Computed values

InGaZnO4 in a low-density amorphous state at 4.75 g/cm³, O atom (neighbours Ga at 1.87 Å (which has 4 O), In at 2.09 Å (5 O), In at 2.21 Å (5 O), In at 2.54 Å (4 O); 2.4 Å from the defect) at an O vacancy (charge 0; the missing O was bonded to 2 In and 1 Ga; nearest metals Ga at 1.9 Å, In at 1.9 Å, In at 2.4 Å, Zn at 3.3 Å and Zn at 3.4 Å), 1 eV broadening, energies calibrated against the measured ZnO peak
functional: r2SCAN with half a core hole
remark: not checked against measurements; a learned potential made the glass; the structure isn't a minimum in HSE06
O K-edge absorption intensity at the top of peak 1 of 3 (as a cross section): 1.16 Mb
peak absorption cross section at the oxygen K edge (2nd peak out of 3): 0.89 Mb
O K-edge XANES peak cross-section (peak 3 of 3): 0.68 Mb

the reaction Ru(cymene)(tmm)* → Ru(cyclo[C(CH(CH3)2)CHCHC(CH2)CHCH])(tmm)* + H* on Ru(0001), cymene: p-cymene, tmm: trimethylenemethane
functional: optB88-vdW//rev-vdW-DF2
remark: the same calculation in rev-vdW-DF2 missed its lab check
forward activation barrier from the adsorbed reactant: 0.41 eV
energy of the activated complex relative to the reactant in the gas phase: -1.32 eV

gas-phase DEA reaction SiH2Br + e⁻ → SiH2⁻ + Br
functional: ωB97M-V//ωB97X-D3(BJ)
remark: not checked against measurements
thermodynamic threshold energy at 0 K: 1.86 eV

reaction GeH3-OH + F⁻ (Ge–O cleavage, aq), 3 additional explicit water molecules, 1 M etchant, associative mechanism
functional: PBE0-D3(BJ)/SMD//B3LYP-D4
remark: this method missed its lab check; rough, as its top isn't a saddle
largest free energy barrier at 25 °C measured from the reactants or any preceding minimum: 82.4 kJ mol⁻¹
log₁₀(k_TST/s⁻¹) per bond (25 °C, [etchant] = 1 M): -1.6

α-aluminium oxide, interstitial H atom, charge +1, atom: O with 1 H at 1.00 Å and 4 Al at 1.93 to 2.19 Å, 1.0 Å from the defect
functional: HSE06 ΔSCF on r2SCAN geometries
remark: such values missed their lab check; r2SCAN's shift here is over 25% off that measured for like bonds
ΔE_B(O 1s) relative to the perfect crystal: 2.54 eV

hydrogenated amorphous silicon carbonitride (SiCN:H) with 39% H (modelled as Si36N22C28H54), reaction Si-H + NH3 → Si-NH2 + H2 of one molecule with one Si-H bond, at one 1.49 Å bond picked as typical, with the attacked Si bonded to 2 H and 2 C, and the leaving H to 1 Si, at the transition state
functional: r2SCAN+rVV10
remark: the glass is a bond-switching model
imaginary frequency ω_i of the unstable mode in an otherwise rigid glass: 586 cm⁻¹
leaving-group distance d(Si–H_lg) at the attacked Si: 2.17 Å
interatomic distance from the attacked Si center to the N of the reacting molecule: 1.83 Å
interatomic distance between the reacting molecule's N and the migrating H: 1.09 Å
distance of the transferred hydrogen atom from the leaving hydrogen atom: 1.38 Å

TiI3/Ti5Si3(0001) with mixed Si/Ti termination
functional: detailed balance with unit sticking on optB88-vdW//rev-vdW-DF2
remark: the same calculation in rev-vdW-DF2 missed its lab check on binding energies
log10(k_d/s⁻¹) for desorption at 200 °C: -32.5
log10(k_d/s⁻¹) for desorption at 300 °C: -23.7
log10(k_d/s⁻¹) for desorption at 400 °C: -17.6

SiO2 on 4H-SiC(11-20), C atom (bonded to 4 Si at 1.86 to 1.88 Å; 3.1 Å from the defect's centre; 5.3 Å into the 4H-SiC from the interface) at a C vacancy (charge 0; 3.8 Å into the 4H-SiC from the interface) in a stack
functional: r2SCAN ΔSCF on HSE06 geometries
remark: atoms' shifts narrowly missed their lab check; one small model of the interface
ΔBE (C 1s, same atom, with defect minus without): -0.18 eV

CH2CCH_ads on iridium (211)
functional: rev-vdW-DF2
remark: this method missed its lab check
ΔE_f [CH4(g)/H2(g) reference]: 1.98 eV

gaseous FeBr(CO)2, name: bromodicarbonyliron
functional: ωB97X-D3(BJ)
remark: a ground state's spin is unsure
internuclear separation R(Fe–Br): 2.305 Å
centre-to-ligand Fe–C distance: 1.945 Å
θ_Br-Fe-C: 124 °
∠C–Fe–C: 112 °

V_O with added H near the a-HfO2/a-SiO2 interface, 0.3 Å deep in a-HfO2, measured from interface 1
functional: HISS
remark: one site in one model; a metastable level in HSE06; the same calculation in HSE06 missed its lab check
thermodynamic transition level ε(+1/0) relative to the valence band maximum of amorphous HfO2: 5.34 eV

gas-phase DEA reaction IrOCl4 + e⁻ → IrCl4⁻ + O
functional: r2SCAN-D4//ωB97X-D3(BJ)
remark: not checked against measurements
thermodynamic threshold energy at 0 K: -0.84 eV

a-SiO2 slab with 4.1 surface OH per nm², (2,4-dimethylpentadienyl)(ethylcyclopentadienyl)ruthenium adsorbed on a full inhibitor layer of trimethoxy(propyl)silane (bound by Si(nPr)(OMe)3 + H* → SiC5H13O2* + CH4O; 2.8 per nm²), supercell area of 1.45 nm²
functional: HSE06-D3(BJ)//r2SCAN+rVV10
remark: not checked against measurements; one patch of a glass that a learned potential made; the slab has a lower form
molecular adsorption energy (negative if bound): -0.68 eV

gas-phase abstraction Ru(CH2CHCHCH2)(PhEt) + H → Ru(cyclo[C(CH2CH2)CHCHCHCHCH])(CH2CHCHCH2) + H2, PhEt: ethylbenzene
functional: ωB97X-D3(BJ)
entropy change of the reaction at 298 K and 1 bar: 21.0 J/(mol K)
change in zero-point energy on reaction: -12.7 kJ mol⁻¹

gas-phase reaction W(OiPr)6 → W(OH)(OiPr)5 + propene
functional: ωB97M(2)//PBE0-D3(BJ)
remark: not checked against measurements
heat of reaction at 298 K (ΔH, negative if exothermic): 84.8 kJ mol⁻¹

baddeleyite-type hafnium dioxide, interstitial H atom complexed with an Al substitutional on Hf, overall spin moment 1 μB when the defect charge is -1, 0 μB when it is -2, metastable arrangement when it is -1
functional: HISS
remark: one charge is never the lowest (negative U); it has rearranged away from the named sites; one vibration describes it poorly; the host also self-traps holes; such barriers missed their lab check, and real ones can be far lower
height of the crossing point above the initial-state minimum in the configuration coordinate diagram, hole capture at q = -2: 0.65 eV
Marcus hole-capture barrier, q = -2: 0.24 eV

Si(100)-(2×1):H, one H per surface dimer atom, reaction Si-H* + ZrCp(NMe2)3 → Si-Zr(C5H5)(NMe2)2* + HNMe2 (ligand exchange on a hydrogen-ended surface), surface supercell of 1.18 nm²
functional: ωB97M-V//r2SCAN+rVV10
remark: not checked against measurements; a lower path may exist
E_a (relative to the adsorbed state): 0.76 eV
transition state energy with respect to the isolated reactants: -0.05 eV
backward barrier from the adsorbed products: 0.81 eV
max(E_j − E_i) over all states i and later states j of the reaction path, including the desorbed state: 0.76 eV

Sr-doped tetragonal (P42/nmc) ZrO2 with Sr on 6.25% of cation sites and compensating vacancies on 3.12% of O sites, σ = 0, single SQS configuration, Zr30Sr2O62
functional: r2SCAN+rVV10
density (ρ): 5.972 g cm⁻³
effective polar-mode frequency: 200 cm⁻¹

cyclo[CH(CH2CH3)CH2CH2CH2CH2]* on Si-terminated NiSi2(111)
functional: rev-vdW-DF2
remark: this method missed its lab check
adsorption energy E_ads (negative = bound): -0.54 eV
ΔE_f [CH4(g)/H2(g) reference]: 4.10 eV

GaAs in F-43m, Mg on Ga's site at the Ga core of the Lomer edge dislocation, Burgers vector 1/2⟨110⟩, line along ⟨110⟩, glide plane (001), core structure: 5/7 ring, one defect per 16.0 Å of line
functional: HSE06 on r2SCAN geometries
remark: the same calculation in r2SCAN missed its lab check in Si; includes the potential of a charged line, which depends on the cell; the crystal between the cell's cores is strongly sheared
segregation energy to the dislocation with E_F at VBM + 0.28 eV, sign chosen so that positive means attraction: 0.42 eV
segregation energy to the dislocation with E_F at VBM + 0.69 eV, sign chosen so that positive means attraction: 0.42 eV

ligand-exchange intermediate for Ta(CH3)3Cl2(g) + BH3(g) → TaH(CH3)2Cl2(g) + BH2CH3(g), S = 0, new bonds formed and old bonds not yet broken
functional: PBE0-D3(BJ)//ωB97X-D3(BJ)
remark: not checked against measurements
enthalpy relative to the separated reactants at 298 K: -90.6 kJ mol⁻¹

formation of CH4* and Si* from SiCH3* and H* on the Si-terminated IrSi (011) facet (axis convention b < a < c)
functional: r2SCAN+rVV10//rev-vdW-DF2
remark: the same calculation in rev-vdW-DF2 missed its lab check
energy barrier measured from the isolated adsorbed reactants: 2.04 eV

interstitial O atom in a TaN(001)/amorphous HfO2/TaN(001) structure with 4.8 O/nm² added, interface 1, 9.7 Å from the electrode's outermost plane, within the amorphous HfO2, 8.0×10¹³ per cm²
functional: r²SCAN
remark: one site in one model; includes a wider rearrangement of the stack; a lone defect's would differ; only one void was searched; not checked against measurements
E_form (E_F = electrode Fermi level, μ referenced to molecular O2): -3.84 eV

CHCHC_ads → CCHC_ads + H_ads on aluminum-terminated Al3Ta(110)
functional: rev-vdW-DF2
remark: a much lower path may exist
C-H bond length in the transition state (breaking bond): 1.41 Å
imaginary frequency of the transition state (magnitude, rigid slab): 620 cm⁻¹
net Bader charge on the adsorbate in the activated complex: -3.31 e
ZPE correction to E_a,fwd: -0.14 eV